With r2SCAN+rVV10 with HSE06 band edges, we obtain for gallium phosphide (111)B covered by zirconium ditelluride (0001) (remark: this method failed a lab check: a barrier's change between two metals on one substrate) an n-type Schottky barrier of 1.89 eV and a p-type Schottky barrier of 0.318 eV.

Calculations on nickel fluoride (100) covered by lanthanum monoselenide (100) with r2SCAN+rVV10 with HSE06 band edges (remark: this method failed a lab check: a barrier's change between two metals on one substrate) yield an n-type Schottky barrier of 2.22 eV and a p-type Schottky barrier of 3.77 eV.

Calculations on beryllium silicon nitride (010) covered by ruthenium aluminide (110) with r2SCAN+rVV10 with HSE06 band edges (remark: this method failed a lab check: a barrier's change between two metals on one substrate) yield an n-type Schottky barrier of 3.71 eV and a p-type Schottky barrier of 2.80 eV.

With r2SCAN+rVV10 with HSE06 band edges, we obtain for yttrium scandate (001) covered by TmIn<sub>3</sub>(110), coincidence cell 2 (remark: this method failed a lab check: a barrier's change between two metals on one substrate; 4f levels left out) an n-type Schottky barrier of 2.40 eV and a p-type Schottky barrier of 3.90 eV.

With r2SCAN+rVV10 with HSE06 band edges, we obtain for P4/mbm Mo3B2(201) on Fm-3m CoO(100) (remark: this method failed a lab check: a barrier's change between two metals on one substrate) an n-type Schottky barrier of 2.06 eV and a p-type Schottky barrier of 1.56 eV.

With r2SCAN+rVV10 with HSE06 band edges, we obtain for AgScO<sub>2</sub>(01-12) covered by TaNi<sub>2</sub>(001) (remark: this method failed a lab check: a barrier's change between two metals on one substrate) an n-type Schottky barrier of 1.05 eV and a p-type Schottky barrier of 2.47 eV.

Calculations on ruthenium diarsenide (010) covered by Ti<sub>3</sub>AlC(110) with r2SCAN+rVV10 with HSE06 band edges (remark: this method failed a lab check: a barrier's change between two metals on one substrate) yield an n-type Schottky barrier of 0.0462 eV and a p-type Schottky barrier of 0.952 eV.

With r2SCAN+rVV10 with HSE06 band edges, we obtain for tin selenide (010) (Cmcm) covered by Pd<sub>16</sub>S<sub>7</sub>(110) (remark: this method failed a lab check: a barrier's change between two metals on one substrate) an n-type Schottky barrier of -0.00427 eV and a p-type Schottky barrier of 0.494 eV.

With r2SCAN+rVV10 with HSE06 band edges, we obtain for Fm-3m Al(111) on R-3c GaF3(0001) (remark: this method failed a lab check: a barrier's change between two metals on one substrate) an n-type Schottky barrier of 1.53 eV and a p-type Schottky barrier of 6.23 eV.

With r2SCAN with HSE06 band edges, we obtain for a titanium nitride/gallium antimonide (001) stack (remark: this method failed a lab check: a barrier's change between two contacts on one III–V crystal; this method failed a lab check: a barrier's change between two nitrides or other such compounds on Si or Ge) an n-type Schottky barrier of 0.377 eV and a p-type Schottky barrier of 0.161 eV.

With r2SCAN+rVV10 with HSE06 band edges, we obtain for Mg<sub>2</sub>NF(001) covered by lead(111) (remark: this method failed a lab check: a barrier's change between two metals on one substrate) an n-type Schottky barrier of 1.35 eV and a p-type Schottky barrier of 2.33 eV.

With r2SCAN+rVV10 with HSE06 band edges, we obtain for tetragonal lead titanate (100) covered by gold(110) (remark: this method failed a lab check: a barrier's change between two metals on one substrate) an n-type Schottky barrier of 1.23 eV and a p-type Schottky barrier of 1.63 eV.

With r2SCAN+rVV10 with HSE06 band edges, we obtain for thallium fluoride (100) covered by Nb<sub>5</sub>B<sub>6</sub>(010) (remark: this method failed a lab check: a barrier's change between two metals on one substrate) an n-type Schottky barrier of 0.602 eV and a p-type Schottky barrier of 2.89 eV.

With r2SCAN+rVV10 with HSE06 band edges, we obtain for 1L-SnSe in contact with palladium(110) (remark: the sheet didn't stay whole; this method failed a lab check: a barrier's change between two contacts, against spectra) an n-type Schottky barrier of 0.828 eV and a p-type Schottky barrier of 0.717 eV.

Calculations on magnesium metavanadate (001) covered by tetragonal molybdenum dioxide (100), coincidence cell 2 with r2SCAN+rVV10 with HSE06 band edges (remark: this method failed a lab check: a barrier's change between two metals on one substrate) yield an n-type Schottky barrier of 1.24 eV and a p-type Schottky barrier of 2.74 eV.

With r2SCAN with HSE06 band edges, we obtain for a palladium silicide/cadmium sulfide (0001) stack (remark: this method failed a lab check: a barrier's change between two contacts on one III–V crystal; this method failed a lab check: a barrier's change between two nitrides or other such compounds on Si or Ge) an n-type Schottky barrier of 0.352 eV and a p-type Schottky barrier of 1.81 eV.